Within r²SCAN+rVV10, GeSeTe (P21/m) is found to have a mean atomic volume of 26.9 Å3/atom.

Within HSE, a neutral native Hf interstitial in Hf6PdAs2 (No. 157) (27-atom cell) is found to have a density of states within about 0.4 eV of the Fermi energy of 0.501 states/eV per atom.

Within r²SCAN, a (101)-oriented Sc2HfRu3 surface (No. 123) (6.0 Å film) is found to have an average nearest-neighbor distance of 2.609 angstrom, a film thickness measured between the outermost atomic centers of 4.827 angstrom and a shortest nearest-neighbor distance of 2.516 angstrom.

Within HSE, Pb incorporated on the In sublattice in Ni3Sn-type Ni3In (1 in 6) (remark: doubtful) is found to have a cell spin magnetic moment of 11.37 μB.

Within HISS+SOC, a (100)-oriented Y2Sc5N7 surface (No. 12) (10.2 Å film) is found to have an electron affinity of 1.58 eV.

Cu2Al2S3Se (No. 5) was studied in TASK, where its calculated largest energy gap near the Fermi level equals 2.637 eV and its calculated energy gap between occupied and unoccupied states equals 2.637 eV.

Si incorporated on the As sublattice (site 1 of 2) in In3PAsSb (No. 6) (1 in 4) was studied in r²SCAN, where its unit-cell parameter a equals 7.611 angstrom, its lattice constant b equals 4.315 angstrom, its cell length c equals 10.77 angstrom, its average distance from the dopant site to its 4 nearest neighbors equals 2.562 angstrom and its relative variation of the volume per atom equals -0.626 %.

LaYO2 (No. 166) was studied in MACE-MPA-0 (machine-learned potential), where its formation energy from the elements equals -3.01 eV/atom.

a (110)-oriented ScAgZn2 surface (No. 225) (18.0 Å film) was studied in HSE12s, where its E_vac − EF equals 3.90 eV.

As substituting for Se (site 2 of 3) in ZrMoSe3Te (P3m1) (1 in 12) was studied in r²SCAN+rVV10, where its ΔE_sub equals 1.30 eV.

Within HSE, Hf incorporated on the In sublattice in In2GaAs2Sb (No. 119) (1 in 10) (remark: doubtful: it includes the strain energy of another functional's geometry) is found to have a ΔE_sub of 0.96 eV.

Mo incorporated on the Cd sublattice in cadmium indium oxide (No. 141) (1 in 4) was studied in PBEsol+SOC (remark: doubtful: the moment doesn't fit the electron count, so bands are partly filled on this k-mesh), where its cell spin magnetic moment equals 2.12 μB, its largest atomic spin magnetic moment equals 1.591 μB and its maximum on-site orbital magnetic moment (absolute value) equals 0.109 μB.

Within r²SCAN, the (100) surface of SnSi2Ge3 (C2/m) (17.2 Å film, hydrogen-capped) is found to have a calculated lowest direct bandgap of 0.756 eV.

Within optB88-vdW, SrPd2SnAs (Fmm2) is found to have a density of states within about 0.4 eV of the Fermi energy of 0.462 states/eV per atom.

Within r²SCAN, Se incorporated on the C sublattice (site 7 of 8) in 24R-carborundum (12.5% Se) is found to have an average distance from the dopant site to its 4 nearest neighbors of 2.877 angstrom and a relative variation of the volume per atom of 15.56 %.

Within GGA-PBEsol, RbTlIn2ICl3 (No. 6) is found to have a mean atomic volume of 35.1 Å3/atom.

CuAg3Zn2Ge2Se8 (No. 5) was studied in r²SCAN (remark: doubtful: the gap is so narrow that the bands may be crossed or inverted), where its calculated energy band gap equals 0.08 eV.

Within HISS+SOC, a nanosheet of Sn2InSbTe5 (No. 4) (2 layers) is found to have a calculated lowest direct bandgap of 1.087 eV.

Within PET-MAD-S 1.6 (machine-learned potential), the (101) surface of MgY3Ir2 (P4/mmm) (9.9 Å film) is found to have an E_surf of 1.60 J m⁻².

Ga2AlSb3 (No. 36) was studied in HSE, where its mean atomic volume equals 29.1 Å3/atom.

A (100) film of Y2RhSi2 (about 13 Å thick (on the ordered crystal's own axes), with Lu for the outermost Y) was studied in GGA-PBEsol, where its average nearest-neighbor distance equals 2.640 angstrom, its geometric thickness (center to center of the outermost atoms) equals 11.82 angstrom and its dNN between a substituted site and the rest of the film equals 2.867 angstrom.

Within GGA-PBEsol, a neutral B vacancy defect in Ti2TaB6 (No. 162) (27-atom cell) is found to have a density of states within about 0.4 eV of the Fermi energy of 0.160 states/eV per atom.

Hf2TiMoSi2 (No. 11) was studied in r²SCAN+SOC, where its density of states within about 0.4 eV of the Fermi energy equals 0.597 states/eV per atom.

A neutral Y vacancy defect in Y2HfP3 (No. 164) (24-atom cell, from the pure elements) was studied in OFR2 (remark: doubtful: it includes the strain energy of another functional's geometry), where its E_form equals 5.25 eV.

CuNiZn2Ge (No. 10) was studied in HSE, where its mean atomic volume equals 14.2 Å3/atom.

Within r²SCAN, ScTi15In4C8P4 (No. 156) is found to have a density of states within about 0.4 eV of the Fermi energy of 0.468 states/eV per atom.

Within r²SCAN, Te incorporated on the S sublattice (next to 1 Mo and 2 Nb) in a sheet of NbMoS2Se2 (1 in 12) is found to have a density of states within about 0.4 eV of the Fermi energy of 0.467 states/eV per atom.

Within GGA-PBEsol, a (001)-oriented ordered Ba0.5Sr0.5 surface (No. 141) (9.6 Å film) is found to have an E_vac − EF of 2.47 eV.

The (001) surface of LuNiAl2 (Cmcm) (13.5 Å film) was studied in r²SCAN+rVV10, where its E_vac − EF equals 4.10 eV.

Within r²SCAN, Ti4AlC2S (No. 187) is found to have a formation energy from the elements of -1.14 eV/atom.

Within optB88-vdW, a sheet of Sr2TeBr2 (R-3m) (2 layers) is found to have an electron affinity of 3.20 eV.

Within vdW-DF-cx, W substituting for Bi in PtBiSe (P213) (1 in 8) (remark: doubtful: it includes the strain energy of another functional's geometry) is found to have a ΔE_sub of 2.85 eV.